We ran HSE06 on the S_O–V_Hf pair in monoclinic hafnia [P21/c, monoclinic] (charge -1, spin 1/2, on the O site with 3 Hf at a mean 2.08 Å, about C1 symmetry, nucleus: O with 1 S at 1.61 Å and 2 Hf at 2.12 to 2.32 Å, 1.61 Å from the atom with the most spin) (remark: this charge is never the stable one) and found that its ¹⁷O isotropic hyperfine coupling constant is -10.4 MHz, its ¹⁷O anisotropic HFCC A_aniso (A∥ = A_iso + 2A_aniso) is -16.6 MHz, its ¹⁷O nuclear quadrupole coupling e²Qq/h is -9.50 MHz, its EFG asymmetry parameter η is 0.21, its spin density integrated over the atom's Voronoi cell is 0.095 electrons and its spin-up minus spin-down s occupation in the atom's PAW sphere is 0.002 electrons.
When the Ca_Al–Ge_Al pair in corundum (aluminum oxide) (charge +2, spin 1, about C1 symmetry, nucleus: O with 3 Al at 1.86 to 1.93 Å and 1 Ca at 2.14 Å, 2.14 Å from the atom with the most spin) is calculated with HSE06, the ¹⁷O isotropic hyperfine coupling constant is -32.7 MHz, the ¹⁷O anisotropic HFCC A_aniso (A∥ = A_iso + 2A_aniso) is -32.8 MHz, the ¹⁷O nuclear quadrupole coupling e²Qq/h is -5.98 MHz, the EFG asymmetry parameter η is 0.29, the spin density integrated over the atom's Voronoi cell is 0.391 electrons and the spin-up minus spin-down s occupation in the atom's PAW sphere is 0.011 electrons.
We ran HSE06 on the C_O–Mg_Zr pair in monoclinic zirconium dioxide [P21/c, monoclinic] (charge +1, spin 1/2, on the O site with 3 Zr at a mean 2.09 Å, about C1 symmetry, nucleus: O with 1 C at 1.36 Å and 2 Zr at 2.11 to 2.43 Å, 1.36 Å from the atom with the most spin) (remark: this charge is never the stable one) and found that its ¹⁷O isotropic hyperfine coupling constant is -23.1 MHz, its ¹⁷O anisotropic HFCC A_aniso (A∥ = A_iso + 2A_aniso) is -18.2 MHz, its ¹⁷O nuclear quadrupole coupling e²Qq/h is -7.53 MHz, its EFG asymmetry parameter η is 0.69, its spin density integrated over the atom's Voronoi cell is 0.104 electrons and its spin-up minus spin-down s occupation in the atom's PAW sphere is 0.003 electrons.